Calculated properties

As measured, PbSnS2 (Pnma) has an optical gap of 1.05 eV. When PbSnS2 (P-1) is calculated with rev-vdW-DF2, the calculated electronic band gap is 1.2 eV.
When ordered Ba0.5Ca0.5ZrO3 (Imm2) (-2.25% uniaxial strain along [100], other dimensions held) is calculated with DFT-PBEsol, the calculated electronic band gap is 3.6 eV.
We ran DFT (LDA) on an ultrathin sheet of ordered InSbSe1.5Te1.5 and found that its calculated electronic band gap is 0.0 eV.
We ran DFT-PBEsol on Co5Pd (Cm) (spins ferromagnetic) and found that its calculated electronic band gap is 0.0 eV.